Q: What does HISS give for substitutional titanium (Ti_In) with additional hydrogen near the a-HfO2/a-In2O3 heterointerface (3.0 Å into the amorphous In2O3 from interface 1) (remark: one site in one model; shallow levels aren't counted)?
A: The stable charge with the Fermi level at the VBM of amorphous In2O3 is 4 e and the stable charge with the Fermi level at the CBM of amorphous In2O3 is 2 e.